r2SCAN molecular dynamics run on bare α-quartz SiO2(0001), closed by siloxane bridges, one impact of a neutral 50 eV Ar atom, incident at 90° to the surface plane, undeflected path 1.66 and 1.59 Å from O atoms at the top and 0.2 Å below it, respectively, target temperature 0 K, depth increasing inward from the highest host atom (remark: the total energy wasn't well conserved; one trajectory, not a mean) finished: potential energy change ΔV at 0.8 fs along the trajectory = -0.03 eV, potential energy change ΔV at 5 fs along the trajectory = 0.15 eV, potential energy change ΔV at 9.2 fs along the trajectory = 1.42 eV, potential energy change ΔV at 13.5 fs along the trajectory = 6.04 eV, potential energy change ΔV at 18.2 fs along the trajectory = 11.57 eV, potential energy change ΔV at 23.3 fs along the trajectory = 10.05 eV
r2SCAN molecular dynamics run on initially bare TiN(100) surface with N replaced by 3 F (1.4 per nm²), recoil ejection of TiF2 from the surface, outward-normal kick to the whole TiF2 group incl. shared ligands, 4 Ti-N and 4 F-Ti bonds to the surface, Ti 1.79 Å below the highest atom, 0.71 nm² cell, 0 K, one trajectory, 9.158 eV recoil finished: potential energy change ΔV at 13.09 fs along the trajectory = 1.11 eV, potential energy change ΔV at 23.87 fs along the trajectory = 2.41 eV, potential energy change ΔV at 40.28 fs along the trajectory = 4.03 eV, potential energy change ΔV at 59.06 fs along the trajectory = 5.38 eV, potential energy change ΔV at 81.52 fs along the trajectory = 6.38 eV, potential energy change ΔV at 106.78 fs along the trajectory = 6.59 eV